DFT results

r2SCAN predicts that Fe2SbTe (P-6m2) (under uniaxial strain of +1.6% in the [0001] direction, other dimensions fixed) has a near-Fermi-level density of states (DOS, window half-width ≈ 0.2 eV) of 0.927 states/eV per atom, a ⟨vF⟩ of 2.641 10⁵ m/s, a spin polarization near the Fermi level of -43.61 % and a largest local magnetic moment (spin contribution) of 2.099 μ_B.
r2SCAN predicts that Sn3Si2GeO12 (P2) (under an applied pressure of 5 GPa) has a lowest zone-center optical phonon frequency (negative if imaginary) of 55.04 cm⁻¹.
LDA gives Cd2Hg2Cl3I5 (Pmm2) a calculated lowest direct bandgap of 1.037 eV.
r2SCAN predicts that YInAlGaO6 (R3) ((0001)-plane biaxial strain: -0.5%) (remark: doubtful) has a directionally averaged hole effective mass (harmonic mean) of 2.295 m₀.
SevenNet-0 (machine-learned potential) gives MgBeO2 (P3m1) (remark: without LO-TO splitting) a highest Γ-point phonon frequency of 827 cm⁻¹.
PBEsol gives Y2ScAlN4 (R3m) a V/N of 12.0 Å^3/atom.
PET-OMAD-S (machine-learned potential) gives IrNiGe2 (Pmn2_1) ((001) in-plane biaxial strain of +3%, no out-of-plane cell relaxation) a strain energy Es of 29.80 meV/atom and a mean in-plane stress (negative in compression) of 10.28 GPa.
rev-vdW-DF2 predicts that Si5C7 (Amm2) has an a-axis lattice constant of 6.840 angstrom, a b-axis lattice constant of 2.837 angstrom, a unit-cell parameter c of 16.36 angstrom, a density ρ of 2.349 g cm⁻³, an average nearest-neighbour interatomic distance of 1.669 angstrom and a shortest C nearest-neighbour distance of 1.437 angstrom.
SevenNet-0 (machine-learned potential) gives W3Ge2Si4 (C2/m) (+1.5% shear strain between [001] and [010]) a strain energy Es of 0.464 meV/atom and a τ of 0.701 GPa.
PBEsol gives ordered NiGe0.5Si0.5 (P2_1/m) (under an applied pressure of 7.5 GPa) a V/N of 12.0 Å^3/atom.
PBE gives ordered Ba0.5Sr0.5O (R-3m) ((0001)-plane biaxial strain: -4.5%) a strain along the (0001) plane normal of 3.005 %.
HSE06 gives a sheet of HfSeTe (constrained to the VSeTe lattice) (remark: doubtful: this k-mesh is coarse for a metal) a work function of 5.02 eV.
PET-OMat-S (machine-learned potential) gives Ag3Cu3Sn2 (Pmm2) a V/N of 17.1 Å^3/atom.
PBEsol predicts that Mo (Fm-3m) has a density ρ of 10.24 g cm⁻³, an average nearest-neighbour interatomic distance of 2.802 angstrom, an a-axis lattice constant of 3.963 angstrom and an average nearest-neighbor distance at the 12-coordinate Mo site of 2.802 angstrom. As measured, Mo (cubic, Im-3m) has a density of 10.2 g/cm³.
PET-OMat-S (machine-learned potential) predicts that CdAs2O6 (P-31m) (on the lattice of MnAs2O6) has a single-crystal elastic constant C44 of 54.07 GPa, a ν (Hill average) of 0.309, an aggregate compressional wave velocity VP of 6.632 km s⁻¹, a speed of sound (shear waves, polycrystal) of 3.489 km s⁻¹ and an elastic Debye temperature θD of 522.6 K.
PBEsol+D3(BJ) gives Li3Bi (lithium bismuthide) (P6_3/mmc) a lowest zone-center optical phonon frequency (negative if imaginary) of 39.60 cm⁻¹.